formula; space group; system; theory; length of the most stretched Ga–As bond at 17.5% shear strain [Å]; length of the most stretched Ga–As bond at 21% shear strain [Å]; length of the most stretched Ga–As bond at 24.5% shear strain [Å]; length of the most stretched Ga–As bond at 28% shear strain [Å]; length of the most stretched Ga–As bond at 31.5% shear strain [Å]; length of the most stretched Ga–As bond at 35% shear strain [Å]
GaAs; F-43m; ordered P-for-As substitution (1 per 4 As sites), Ga4As3P (P-43m), uncharged cell, pure shear stress on (111) along [11-2], other stresses zero; r²SCAN; 2.481; 2.491; 2.504; 2.516; 2.532; 2.549